Simulation summary

Task: estimate the r2SCAN ΔSCF on HSE06 geometries result for the mean line of the regular O atoms inside the amorphous HfO2 in a stack of HfO2/SiO2/strained-Si0.5Ge0.5(001) stack (Si in-plane lattice parameter) (remark: one small model of the interface; the alloy is an ordered stand-in; includes this model's interface dipole).
Answer: O 1s BE referenced to the Si0.5Ge0.5 VBM (calibrated to a single experimental peak) 531.35 eV

Task: estimate the HSE06 result for B-site Si adjacent to N-site C in BN in F-43m (charge +1, spin 1/2, about C3v symmetry, nucleus: N with 4 B at 1.56 Å, 4.24 Å from the atom with the most spin, mean of 3 alike) (remark: probably depends on the cell's size).
Answer: smallest-magnitude principal value of the ¹⁴N hyperfine tensor -0.27 MHz, ¹⁴N HFC principal value A_ii (second largest in magnitude) -0.27 MHz, A(¹⁴N) principal value (largest in magnitude) 2.78 MHz and part of the ¹⁴N hyperfine constant a_iso due to core-electron spin polarization -1.01 MHz

Task: estimate the HSE06 on r2SCAN geometries result for an O atom (bonded to 2 Ga and 1 Zn; 2.16 Å from the defect) at interstitial H (charge +1; as a hydroxyl; nearest metals Ga at 2.4 Å, Zn at 2.6 Å, Ga at 2.7 Å, Zn at 2.9 Å and Ga at 3.1 Å) in amorphous gallium zinc oxide with an atomic Ga:Zn ratio of 1:1 (remark: such values missed their lab check; a learned potential made the glass; the sign means little, as η is near 1).
Answer: C_Q(¹⁷O) 3.16 MHz

Task: estimate the r2SCAN result for polar orthorhombic (Pca21) Hf0.75Zr0.25O2 with Sc on 12.5% of the cation sites and compensating vacancies on 3.12% of the O sites (stress-free, one quasi-random Hf21Zr7Sc4O62 cell, single domain, axis 1 the long one and 3 along the polarization as counted from fluorite) (remark: not checked against measurements).
Answer: stiffness matrix element C11 336 GPa, stiffness matrix element C22 396 GPa, stiffness matrix element C33 408 GPa, stiffness matrix element C23 131 GPa, stiffness matrix element C13 104 GPa and stiffness matrix element C12 134 GPa

Q: What does harmonic transition-state theory on optB88-vdW//rev-vdW-DF2 give for the reaction AlH2(hfac)* → AlH2* + hfac* on Al/Cu-terminated θ-CuAl2(101) (hfac: hexafluoroacetylacetonate) (remark: the same calculation in rev-vdW-DF2 missed its lab check on barriers; the surface itself rearranges; the saddle has no imaginary mode on a rigid slab; the barrier may be too low, as DFT didn't follow the whole path; DFT didn't follow the whole path)?
A: The base-10 logarithm of the per-site reverse rate constant in s⁻¹ at 300 °C and unit coverages is 7.3.

Q: What does r2SCAN molecular dynamics give for the recoil ejection of H2O from the surface of α-quartz SiO2(0001) with a geminal-silanol density of 9.7 nm⁻², plus 1.4 HF/nm² (kick to the intact H2O along +normal (outward), no covalent anchoring, H topmost atom, cell area 1.44 nm², 0 K) (remark: not checked against measurements; may be off, as the trajectory didn't conserve energy well; the threshold for a recoil of one of its atoms alone could be quite different)?
A: The critical recoil energy is 0.751 eV and the ratio of threshold recoil energy to frozen-atom removal energy is 1.00.

Task: estimate the harmonic transition-state theory on RPBE//rev-vdW-DF2 result for SiH2I2* → SiH2I* + I* on Co/Si-terminated CoSi(100) with 0.6 iPr-dad per nm² (1.56 nm² cell, iPr-dad: 1,4-diisopropyl-1,4-diazabutadiene) (remark: an adsorbed state may be short-lived; it may split as it lands).
Answer: log10 of the forward rate coefficient in s⁻¹ at 200 °C 10.7, log10 of the forward rate coefficient in s⁻¹ at 300 °C 11.1 and log10 of the forward rate coefficient in s⁻¹ at 400 °C 11.4

Q: What does DD-PBE0 on HSE06 geometries give for Al-site Y adjacent to N-site C in w-AlN (charge 0, spin 1/2, about C3v symmetry, nucleus: Al with 4 N at 1.88 to 1.89 Å, 4.19 Å from the atom with the most spin, mean of 6 alike) (remark: the isotropic part lacks core polarization)?
A: The a_iso(²⁷Al) is 0.78 MHz and the b(²⁷Al) = (A_∥ − A_iso)/2 is 0.50 MHz.

Q: What does r2SCAN give for interstitial O in a non-crystalline In-Ga-Zn mixed oxide (In:Ga:Zn = 4:1:1 by moles of metal) (at a site where it rests at charge 0 as a peroxide ion, with O bonded to In at 2.32 Å, In at 2.35 Å, Zn at 2.49 Å, and O bonded to In at 2.24 Å, In at 2.27 Å, In at 2.62 Å, Fermi level at the conduction band minimum, against ½O2) (remark: a learned potential made the glass; not checked against measurements, and a related check on crystals missed; one site in one model; includes a lasting rearrangement of the glass)?
A: The defect formation energy E^f[X^q] for q = -2 is -0.58 eV.

Q: What does r2SCAN on r2SCAN+rVV10 geometries give for reacted SiH2I2 (split into H2ISi (on Cu and O) and I (on Cu)) on bare Cu2O(111) (coverage 0.81 per nm²) (remark: another termination may be more stable; the surface is metastable, as it has a lower form; includes a rearrangement of the slab; other products may be lower)?
A: The change in the vacuum energy level from the adsorbate-free to the adsorbate-covered surface is -0.29 eV.

Task: estimate the r2SCAN+rVV10 result for polar orthorhombic (Pca21) HfO2 with Ca on 6.25% of the cation sites and compensating vacancies on 3.12% of the O sites (Hf30Ca2O62 SQS (one configuration), (001) film strained biaxially by -2%, collective polarization reversal, anions crossing the cation planes, Pbcm-mediated) (remark: not checked against measurements).
Answer: polarization reversal barrier 133.6 meV per formula unit, E_reversed − E_initial (dopants fixed in place) 0.0 meV per formula unit and spontaneous polarization P_s (half the switched charge along c) 64.1 μC/cm²

Q: What does HSE06 give for Ti on Mg's site next to interstitial H in MgO in Fm-3m (in its lowest form at each charge) (remark: the supercell may bias an open shell's anisotropy; not checked against measurements)?
A: The dE_f/dε_∥ ((001) biaxial strain, tension positive, charge state -1, E_F = E_VBM) is -183 meV/%, the strain sensitivity of the defect formation energy under [110] uniaxial tensile stress, signed minimum over orientations (q = -1, Fermi level at VBM) is -93 meV/% and the strain coefficient of the formation energy (tension positive) for uniaxial loading along [110] with free lateral relaxation, most positive over orientations, charge -1, Fermi level at E_V is -82 meV/%.